Computed values

- Ni14AlSb (P4/mmm, #123): r2SCAN meta-GGA saturation magnetization 0.50 T, spin polarization at the Fermi level -78 %
- NbPt5Al4 (Pmmm, #47): r2SCAN meta-GGA unscreened plasma frequency 5.89 eV, Fermi velocity v_F (rms) 7.06 ×10⁵ m/s, resistivity–mean free path product (ρλ) 11.2 ×10⁻¹⁶ Ω m², ω_p,min 4.95 eV, max. plasma freq. 7.30 eV, product of bulk resistivity and mean free path (ρ_0λ) along the optimal axis 7.64 ×10⁻¹⁶ Ω m²
- K6ICl5 (C2/m, #12): r2SCAN+rVV10 shifted to the HSE06 gap RI (long-wavelength limit) 1.59, electronic part of the relative permittivity (ε_el) 2.51, RI at 589 nm 1.61, optical birefringence (λ → ∞) 0.001, Δn at 589 nm 0.001, Abbe number V_d 42
- Ca2ScGaSe5 (Cmc21, #36): r2SCAN meta-GGA valence-band separation E_v1 − E_v2 0.01 eV
- ordered Ba0.8Ca0.2S (R-3m, #166): r2SCAN+rVV10 5p-projected electron count per Ba site in the occupied bands 6.0, centroid of the occupied Ba 5p PDOS (E_VBM = 0) -11.57 eV, 3p-projected electron count per S site in the occupied bands 5.5, centroid of the occupied S 3p PDOS (E_VBM = 0) -0.92 eV
- La2WO6 (P21/c, #14): r2SCAN meta-GGA m_h* along b 3.2 mₑ, hole mass 16° off the c-axis 8.3 mₑ, hole effective mass m_h* at 16° from the (100) normal 12 mₑ
- Li3Ag2NpS6 (C2/m, #12): r2SCAN meta-GGA unscreened plasma frequency 1.23 eV, Fermi velocity v_F (rms) 2.19 ×10⁵ m/s, resistivity–mean free path product (ρλ) 79.2 ×10⁻¹⁶ Ω m², ω_p,min 0.52 eV, max. plasma freq. 1.87 eV, product of bulk resistivity and mean free path (ρ_0λ) along the optimal axis 39.7 ×10⁻¹⁶ Ω m²
- Rb4Ca3Br10 (I4/mmm, #139): r2SCAN+rVV10 stiffness coefficient c11 49.2 GPa, stiffness coefficient c12 6.4 GPa, stiffness coefficient c13 8.4 GPa, stiffness coefficient c33 41.8 GPa, stiffness coefficient c44 5.2 GPa, stiffness coefficient c66 7.1 GPa